tetragonal Ti₅Au₂Al [I4/mmm], neutral Au vacancy defect (Vac_Au), 32-atom host supercell by r²SCAN+SOC -> density of states within about 0.4 eV of the Fermi level 1.056 states/eV per atom
tetragonal La₄Al₂O [I4/mmm] by TM -> density of states within about 0.4 eV of the Fermi level 0.930 states/eV per atom
HfNi2ZnAl4 [I4/mmm], Ta substituting for Hf, 1 in 4 by HSE -> density of states within about 0.4 eV of the Fermi level 0.274 states/eV per atom
hexagonal MgLaSn [P6₃/mmc], In incorporated on the Mg sublattice (In_Mg), 1 out of 12 by r²SCAN+SOC -> density of states within about 0.4 eV of the Fermi level 0.509 states/eV per atom
triclinic Nb₂Ru₃Ni₃Al₄ [P1], neutral Ru-on-Ni antisite defect (Ru_Ni) (site 2 of 3), 36-atom host supercell by GGA-PBEsol (remark: doubtful: it relaxed to a cell whose proportions differ from the given one's by over 8%) -> density of states within about 0.4 eV of the Fermi level 0.543 states/eV per atom
monoclinic Ru₄CoIr₇ [C2] by HSE -> density of states within about 0.4 eV of the Fermi level 0.709 states/eV per atom
orthorhombic Zr₆N₂O [Pnnm] by r²SCAN+D3(BJ)-ATM -> density of states within about 0.4 eV of the Fermi level 0.636 states/eV per atom
hexagonal Sc₂NbB₆ [P6/mmm], C incorporated on the B sublattice (C_B), doped with 8.33% carbon by r²SCAN (remark: doubtful: the average over energy may be far from the value at the Fermi level itself, and can even change the other way) -> density of states within about 0.4 eV of the Fermi level 0.112 states/eV per atom
orthorhombic MgLa₂Zn₄In₃ [C222], Au incorporated on the In sublattice (Au_In) (4-fold site), 1 out of 9 by optB88-vdW -> density of states within about 0.4 eV of the Fermi level 0.484 states/eV per atom
tetragonal MnFeSn₄ [I422], Cd incorporated on the Mn sublattice (Cd_Mn), 1 out of 4 by r²SCAN+rVV10 -> density of states within about 0.4 eV of the Fermi level 0.511 states/eV per atom, spin polarisation near the Fermi level -17.55 %, net spin moment of the cell 18.27 μB, largest spin moment on one atom 3.597 μB
triclinic Pd₃Ag₇ [P1̄], Pt incorporated on the Ag sublattice (Pt_Ag) (site 3 of 4), 1 out of 21 by r²SCAN -> density of states within about 0.4 eV of the Fermi level 0.288 states/eV per atom
rhombohedral Sn₂Te₃ [R3̄m], Se incorporated on the Te sublattice (Se_Te) (3-fold site), 1 out of 21 by r²SCAN -> density of states within about 0.4 eV of the Fermi level 0.438 states/eV per atom